Calculated properties

optB86b-vdW on r2SCAN geometries run on Ta4N5 (I4/m, #87), substitutional Nb on the Ta site (NbTa) (remark: not checked against measurements) finished: dissolution energy of Nb with elemental bulk Nb and Ta as reference states = 0.03 eV
r2SCAN+rVV10 on r2SCAN geometries run on an extra Ni atom in amorphous Si4O5N2, charge -1, Fermi level at mid-gap, mean over cells' lowest sites (remark: not checked against measurements; a learned potential made the glass) finished: solution energy with respect to elemental bulk Ni = 1.60 eV, E_sol (ref. free Ni atom) = -3.25 eV
rev-vdW-DF2 on r2SCAN+rVV10 geometries run on glassy Zr2Al2O7, one triplet O2 molecule, lowest-energy solute site in one amorphous cell, centred 1.71 Å from the nearest atom of the solute-free host, minimum solute–host separation r(O–O) = 2.21 Å (remark: not checked against measurements; a learned potential made the glass; the search can miss sites where the gas takes an electron or reacts; the gas is partly an ion, which semilocal DFT favours; some of the gas's spin passes to the glass) finished: binding energy of the dissolved species in the host (free gas as zero, negative if bound) = 1.51 eV
RPBE on r2SCAN geometries run on TiSi2 (Cmcm, #63), substitutional Sn on the Si site (SnSi), most stable of the symmetry-inequivalent sites, chemical-potential limits from the pure elements or the onset of spontaneous vacancies, other compounds neglected (remark: not checked against measurements) finished: dissolution energy of Sn from bulk Sn (Ti-rich) = 0.65 eV, dissolution energy of Sn from bulk Sn (Si-rich) = 1.34 eV
r2SCAN run on extra Ga atom in amorphous SiOₓ with x = 1.75, +3 charge state, Fermi level at the middle of the gap, averaged over supercells using the most stable site in each (remark: not checked against measurements; the glass is a bond-switching model) finished: solution energy with respect to elemental bulk Ga = 6.89 eV, E_sol (ref. free Ga atom) = 4.06 eV
RPBE on r2SCAN geometries run on Ta5N6 (P63/mcm, #193), substitutional vanadium on the Ta site, energetically preferred site among the inequivalent ones (remark: not checked against measurements) finished: dissolution energy of V with elemental bulk V and Ta as reference states = -0.43 eV
RPBE on r2SCAN geometries run on NiSi (Pnma), Hf on Si's site, rich limits set by the pure elements or spontaneous vacancies, ignoring other compounds (remark: not checked against measurements) finished: dissolution energy of Hf from bulk Hf (Ni-rich) = -0.21 eV, dissolution energy of Hf from bulk Hf (Si-rich) = 0.72 eV
r2SCAN run on V2AlC (P63/mmc, #194), substitutional Cd on the C site (Cd_C) (remark: not checked against measurements) finished: solution energy of Cd relative to bulk Cd and diamond = 9.00 eV
r2SCAN run on MoP (P-6m2, #187), substitutional Ta on the Mo site (TaMo) (remark: not checked against measurements) finished: dissolution energy of Ta with elemental bulk Ta and Mo as reference states = -0.36 eV
r2SCAN run on additional Co atom in organosilicate glass (SiCOH) containing one CH3 group for every three Si, charge state q = 0, lowest-energy site per supercell, averaged over supercells (remark: not checked against measurements; the glass is a bond-switching model) finished: solution energy with respect to elemental bulk Co = 3.50 eV, E_sol (ref. free Co atom) = -1.13 eV
RPBE on rescaled r2SCAN geometries run on Ta (Im-3m, #229), Ar at an interstitial site (Ar_i), preferred site, Ar with 6 neighboring Ta, referenced to gas-phase Ar (remark: not checked against measurements) finished: heat of solution without zero-point correction = 9.16 eV, solution energy including r2SCAN zero-point energy = 9.21 eV
PBEsol on rescaled r2SCAN geometries run on Ni2Al3 (P-3m1, #164), bound B–vacancy pair, with the vacancy on the Ni site,, B with 8 Al and 3 Ni neighbors, incl. vacancy formation, μ_B from α-rhombohedral B, μ_Ni from pure Ni (remark: not checked against measurements) finished: heat of solution without zero-point correction = 2.50 eV
RPBE on r2SCAN geometries run on Pd2Si (P-62m), interstitial Ir (remark: not checked against measurements; it pushes an atom of Pd off its site) finished: Ir defect formation energy (reference: elemental bulk Ir) = 0.45 eV
PBE0-D3(BJ) on r2SCAN+rVV10 geometries run on amorphous LaAlO3, one H2O molecule, at one cell's lowest site, centred 2.4 Å from the nearest atom of the undisturbed glass, closest contact H to O 1.48 Å (remark: not checked against measurements; a learned potential made the glass; for the intact gas, which may also react with the glass) finished: binding energy of the dissolved species in the host (free gas as zero, negative if bound) = -0.72 eV
r2SCAN run on an extra Ga atom in amorphous WO3, charge +3, Fermi level at mid-gap, mean over cells' lowest sites (remark: not checked against measurements; a learned potential made the glass; the glass settled further in some cells) finished: solution energy with respect to elemental bulk Ga = -5.20 eV, E_sol (ref. free Ga atom) = -8.04 eV
PBEsol on r2SCAN geometries run on VN (P-6m2), Mn on V's site (remark: not checked against measurements) finished: dissolution energy of Mn with elemental bulk Mn and V as reference states = 1.92 eV
PBEsol on r2SCAN geometries run on added Co atom in a-Na2Si2O5, charge state q = 0, lowest-energy site per supercell, averaged over supercells (remark: not checked against measurements; a learned potential made the glass) finished: solution energy with respect to elemental bulk Co = 2.98 eV, E_sol (ref. free Co atom) = -2.84 eV
PBEsol on rescaled r2SCAN geometries run on NbB2 (P6/mmm, #191), bound F–vacancy pair, with the vacancy on the Nb site,, F in 1-fold B coordination, displaced host B, vacancy-formation cost included, F sourced from HF → H2 release, removed Nb to elemental Nb (remark: not checked against measurements; the real crystal is probably full of vacancies, unlike this ideal one) finished: heat of solution without zero-point correction = 4.59 eV, solution energy including r2SCAN zero-point energy = 4.57 eV
r2SCAN+rVV10 run on glassy GeS2, one Kr atom, deepest energy well in a single cell, centered 3.19 Å from the closest atom of the undisturbed matrix, with a closest contact of 3.41 Å between Kr and Ge (remark: not checked against measurements; a learned potential made the glass) finished: binding energy of the dissolved species in the host (free gas as zero, negative if bound) = -0.18 eV, vibrational zero-point contribution to the solution energy E_sol = 0.01 eV
r2SCAN run on extra Ir atom in amorphous SiOₓ with x = 1.5, charge state q = 0, lowest-energy site per supercell, averaged over supercells (remark: not checked against measurements; the glass is a bond-switching model) finished: solution energy with respect to elemental bulk Ir = 1.14 eV, E_sol (ref. free Ir atom) = -5.97 eV
r2SCAN run on added Ga atom in a-ZrB2, largest-void insertion with ionic relaxation, mean of the per-site values (remark: not checked against measurements; a learned potential made the glass) finished: solution energy with respect to elemental bulk Ga = 0.69 eV
r2SCAN run on Ti2AlC (P63/mmc), F trapped at a vacancy of C, F next to 6 Ti, including the vacancy's formation, F taken from F2 gas, removed C referred to the pure element (remark: not checked against measurements) finished: heat of solution without zero-point correction = -1.26 eV, zero-point-corrected energy of solution ΔE_sol = -1.23 eV
HSE06 on r2SCAN geometries run on an extra In atom in amorphous In2O3, charge +3, Fermi level at mid-gap, mean over cells' lowest sites (remark: not checked against measurements; a learned potential made the glass; the glass settled further in some cells) finished: E_sol (ref. free In atom) = -6.77 eV
r2SCAN run on Ti2CN (I41/amd, #141), Sn at an interstitial site (Sn_i), ordered alloy (remark: not checked against measurements; it pushes an atom of N off its site) finished: Sn defect formation energy (reference: elemental bulk Sn) = 12.79 eV
RPBE on r2SCAN geometries run on TiC (Fm-3m, #225), substitutional Pd on the C site (PdC), element-rich limits at μ_i = μ_i(pure element) or where a vacancy formation energy reaches zero, other compounds neglected (remark: not checked against measurements) finished: dissolution energy of Pd from bulk Pd (Ti-rich) = 3.75 eV, dissolution energy of Pd from bulk Pd (C-rich) = 4.25 eV
DD-PBE0 on r2SCAN geometries run on single Y impurity in phosphosilicate glass at 1 P : 8 Si, +1 charge state, Fermi level at the middle of the gap, averaged over supercells using the most stable site in each (remark: not checked against measurements; the glass is a bond-switching model) finished: E_sol (ref. free Y atom) = -7.96 eV
RPBE on r2SCAN geometries run on added Ta atom in a-W50Si20N30, largest-void insertion with ionic relaxation, mean of the per-site values (remark: not checked against measurements; a learned potential made the glass; an estimate, as the glass settled further at some sites) finished: solution energy with respect to elemental bulk Ta = -0.78 eV
PBEsol on rescaled r2SCAN geometries run on Ni2Si (Pnma), Br trapped at a vacancy of Ni, the lowest of the inequivalent Ni sites, Br next to 9 Ni and 1 Si, one Si atom moved from its own site to a site of Ni, including the vacancy's formation, Br taken from HBr with release of H2, removed Ni referred to the pure element (remark: not checked against measurements) finished: heat of solution without zero-point correction = 5.82 eV, solution energy including r2SCAN zero-point energy = 5.82 eV
r2SCAN run on Ni3Si (Pm-3m, #221), substitutional Zr on the Ni site (ZrNi) (remark: not checked against measurements) finished: dissolution energy of Zr with elemental bulk Zr and Ni as reference states = 1.10 eV
optB86b-vdW on r2SCAN geometries run on Nb4N3 (I4/mmm), Os on Nb's site, the lowest of the inequivalent sites, rich limits set by the pure elements or spontaneous vacancies, ignoring other compounds (remark: not checked against measurements) finished: dissolution energy of Os from bulk Os (Nb-rich) = 2.90 eV, dissolution energy of Os from bulk Os (N-rich) = 0.89 eV
r2SCAN+rVV10 run on glassy Ta3N5, one H2 molecule, deepest energy well in a single cell, centered 2.48 Å from the closest atom of the undisturbed matrix, with a closest contact of 2.41 Å between H and N (remark: not checked against measurements; a learned potential made the glass; for the intact gas, which may also react with the glass) finished: binding energy of the dissolved species in the host (free gas as zero, negative if bound) = 0.19 eV, vibrational zero-point contribution to the solution energy E_sol = 0.15 eV
r2SCAN+rVV10 on r2SCAN geometries run on an extra Rh atom in amorphous GeSe2, charge 0, mean over cells' lowest sites (remark: not checked against measurements; a learned potential made the glass; the guest binds to a flaw of the glass in some cells; an electronic state is unsure) finished: solution energy with respect to elemental bulk Rh = -0.73 eV, E_sol (ref. free Rh atom) = -6.52 eV